Computed values

crystal & symmetry & system & functional & remark & result \\
\hline
niobium at the Σ5 (310)[001] symmetric tilt grain boundary in fcc copper & - & one solute atom per 0.81 nm² & DFT-r2SCAN & only its sign was checked against measurements & Rice-Wang change in the work of separation per solute atom (negative if embrittling) (solute at its most stable site on either fracture surface) 0.84 eV; change in the work of separation per area (solute at its most stable site on either fracture surface) 0.17 J/m² \\
β-Ga2O3 & C2/m & Re on Ga's site, on the Ga site with 4 O neighbours at a mean 1.84 Å, net spin 0 μB at charge +4 and 1 μB at charge +3, in a metastable form at charge +3 & DFT-r2SCAN & one vibration describes it poorly; such values missed their lab check & Huang Rhys factor (charge +4, from the geometry of charge +3) 45; effective phonon energy (charge +4, along the +4/+3 configuration coordinate) 20 meV; Huang Rhys factor (charge +3, from the geometry of charge +4) 86; effective phonon energy (charge +3, along the +4/+3 configuration coordinate) 15 meV; emission width at 0 K (electron capture at charge +4) 0.40 eV \\
bare Mo(110) & - & C atom (in CH3Al; bonded to 3 H and Al) of reacted AlMeCl2 (split into CH3Al (on Mo) and 2 × Cl (on Mo)), coverage 0.89 per nm² & RPBE ΔSCF on r2SCAN+rVV10 geometries & not checked against measurements; other products may be lower; a charge-transfer final state, so the main line may lie higher & core-level C 1s binding-energy shift (relative to C bonded to 3 H and Al in gaseous AlMeCl2, after adding the adsorbate-free surface's work function) -2.44 eV \\
interstitial-mechanism diffusion of B along the Σ5 (310)/[001] symmetric tilt grain boundary of RuAl (CsCl type) & - & - & RPBE & not checked against measurements & segregation energy from the same defect in bulk RuAl (negative if bound) -1.28 eV \\
aqueous scission of the silicon–nitrogen bond in SiF$_3$-NHBH$_2$ (a molecular model for SiBN) by HF in the presence of H$_3$O⁺ & - & 3 further explicit waters, etchant at 1 mol/L, its parts already together, associative path & ωB97M-V/SMD//B3LYP-D4 & this method missed its lab check; the change with temperature is unreliable; ωB97M-V's Si-N barriers are far below those from measured etch rates & Gibbs energy barrier at 80 °C (largest rise from the reactants or any minimum reached first) 67.3 kJ/mol; log10 of the Eyring rate per bond in s⁻¹ (80 °C, 1 mol/L of preassociated etchant) 2.9 \\
the aqueous equilibrium [Hg(C2H3O2)(H2O)3]⁺ + C2H3O2⁻ ⇌ [Hg(C2H3O2)2(H2O)2] + H2O & - & ligand, in any protonation state: acetate & r2SCAN-D4/SMD//B3LYP-D4 with no outer waters & the same calculation in ωB97M-V/SMD missed its lab check; the method's mean absolute error on like measurements is 10.1 log units & log10 of the binding constant at 25 °C 12.5 \\
amorphous 3:2:1 indium-gallium-zinc oxide & - & Ga atom (neighbours O at 1.86, 1.87, 1.99 and 2.04 Å; H at 1.67 Å; nearest metal Zn at 2.85 Å; 1.67 Å from the defect) at interstitial H (charge -1; as H on metal; nearest metals Ga at 1.7 Å, Zn at 1.7 Å, Ga at 2.4 Å, In at 2.9 Å and In at 2.9 Å) & HSE06 on r2SCAN geometries & such values missed their lab check; a learned potential made the glass; usually not the lowest form at this charge; the sign means little, as η is near 1 & quadrupole coupling C_Q of ⁷¹Ga -23.8 MHz; field-gradient asymmetry η 1 \\
Si(111), with one Cl on each top Si atom & - & Si atom (in SiH3; bonded to 3 H, and to Cl of the surface) of reacted Si2H6 (split into SiH3 (on Si) and ClH3Si (with Cl from the slab, with no bond to the surface)), coverage 0.87 per nm² & r2SCAN on r2SCAN+rVV10 geometries & other products may be lower & Bader charge of Si (ground state) 2.68 e; Bader charge of Si (with the core hole, counting its charge) 1.84 e; adsorbate's gain of Bader electrons with the core hole (which overstates the charge transfer) 0.54 \\
clean cobalt (0001) surface & - & ordered monolayer of the thiol C11H25NS (R-SH → RS* + ½ H2, R = 11-aminoundecyl), 5.44 molecules per nm², 2 per cell & optB88-vdW on rev-vdW-DF2 geometries & this kind of calculation missed its lab check; such changes were mostly too negative; noisy by about 0.05 eV & change in work function on coating -1.53 eV \\
polar orthorhombic (Pca21) Hf$_{0.5}$Zr$_{0.5}$O$_2$ with Ba on 6.25% of the cation sites and Nb on 12.5% of the cation sites & - & stress-free, one quasi-random Hf13Zr13Nb4Ba2O64 cell, single domain, axis 1 the long one and 3 along the polarization as counted from fluorite & r2SCAN+rVV10 & not checked against measurements & elastic constant C44 84 GPa; elastic constant C55 78 GPa; elastic constant C66 107 GPa \\
monoclinic ZrO2 & P21/c & Au on Zr's site, net spin 1 μB at charge +2 and 0 μB at charge +1, in a metastable form at charge +1 & DD-r2SCAN & such values missed their lab check & vertical emission energy if radiative (electron capture at charge +2) 3.99 eV \\
Si$_3$N$_4$/GaN (polar faces) & - & Si atom (bonded to 3 N at 1.73 to 1.77 Å and 1 Si at 2.38 Å; 1.4 Å from the defect's centre; 5.7 Å into the amorphous Si3N4 from the interface at the N face (000-1) of GaN) at an N vacancy (charge +1; 5.3 Å into the amorphous Si3N4 from the interface at the N face (000-1) of GaN) in a stack & HSE06 ΔSCF & atoms' shifts narrowly missed their lab check; one small model of the interface; includes a wider rearrangement of the stack; atoms move off their sites; a bond of the stack has broken; the frozen core made Si's shifts 12% too large in test molecules & core-level Si 2p binding-energy shift (relative to the same atom without the defect) -0.33 eV \\
bare AlN(10-10) & - & Pt atom (bonded to 3 C, and to 2 N of the surface) of adsorbed Pt(MeCp)Me3 (with a ligand detached from its metal), coverage 1.08 per nm² & PBEsol ΔSCF on r2SCAN+rVV10 geometries & not checked against measurements; partly dissociated, with a bond stretched by over 18%; less sure for a transition metal in a compound & core-level Pt 4f7/2 binding-energy shift (relative to Pt bonded to 8 C in gaseous Pt(MeCp)Me3) -0.21 eV \\
luzonite Ga$_3$AlAs$_4$ & P$\bar{4}$3m, No. 215 & $\mathrm{Bi_{Ga}}$ center, an ordered alloy, in the growth that favours it most, with chemical potentials relative to the elements of 0 eV for Bi and -0.85 eV for Ga & r2SCAN with HSE06 band edges & not checked against measurements & formation energy with Fermi level at valence band top (charge +2) 0.61 eV; formation energy with Fermi level at valence band top (charge +1) 0.89 eV; formation energy with Fermi level at valence band top (charge 0) 1.68 eV; formation energy with Fermi level at valence band top (charge -2) 5.75 eV; formation energy with Fermi level in mid gap 1.68 eV \\
SF$_6$ adsorbed on an amorphous HfO$_2$ surface carrying 6.7 F per nm² & - & coverage 0.84 per nm², intact & r2SCAN+rVV10 & one small patch, and a learned potential made the glass; the surface is metastable, as it has a lower form & net Bader charge on the adsorbate -0.03 e; vacuum level shift on adsorption -0.31 eV \\
bare ZnO(10$\bar{1}$0) in the wurtzite structure & - & ordered monolayer of the thiol C6H6S (R-SH → RS* + H*, R = phenyl, H* on a surface anion), 3.98 molecules per nm², 2 per cell & optB88-vdW on rev-vdW-DF2 geometries & this kind of calculation missed its lab check; such changes were mostly too negative & change in work function on coating (the step in the vacuum level, with no band bending) -0.86 eV \\